Simulation summary

Calculations on a Ni substitutional on Ti (NiTi) in anatase (titanium dioxide) (q = 0) with r²SCAN (remark: such values missed their lab check, which had only other elements; metastable, as the same atoms form a lower defect) yield an initial-state Ti 2p core-level binding-energy shift relative to the perfect crystal, averaged over 4 atoms 3.0 Å from the defect center of -0.02 eV, an initial-state Ti 2p core-level binding-energy shift relative to the perfect crystal, averaged over 2 atoms 3.7 Å from the defect center of 0.01 eV and an initial-state Ti 2p core-level binding-energy shift relative to the perfect crystal, averaged over 2 atoms 3.8 Å from the defect center of 0.01 eV.